Compound	System	Theory	Remark	Formation energy per atom with respect to bulk metal [eV]	per-atom atomisation energy of the adsorbed cluster into gas-phase atoms, leaving the clean slab [eV]
Mg_2/H:Si(100)-(2×1), each dimer atom singly H-capped	best structure from the search, no reaction with the substrate	DFT-PBEsol	the same calculation in r2SCAN+rVV10 missed its lab check	1.06	0.66